Computed values

formula & symmetry & functional & remark & energy of mixing from ZnO and MgO in the Fm-3m structure [meV/atom] \\
\hline
MgZnO2 & P4/mmm & hybrid DFT (HSE06) & doubtful: it includes the strain energy of another functional's geometry & -3.030 \\
MgZn3O4 & Pm-3m & DFT-PBEsol & doubtful: it includes the strain energy of another functional's geometry & -7.238 \\